Ir(111), with a quarter layer of O in fcc hollows (2×2), surface Ir atom (bonded to H and 9 Ir, and to Si of the adsorbate; 1.1 Å below the adsorbate-free surface's top heavy atom; one of 3 alike) beside reacted trisilylamine (split into H4NSi3 (on Ir and O) and 5 × H (on Ir)), coverage 0.98 per nm²
functional: PBEsol ΔSCF on r²SCAN+rVV10 geometries
remark: its lab check passed, but had no case like this; other products may be lower
Ir 4f7/2 binding energy (referenced to the Fermi level, calibrated to one measured line): 60.68 eV
Ir 4f7/2 binding energy shift relative to the substrate peak: -0.13 eV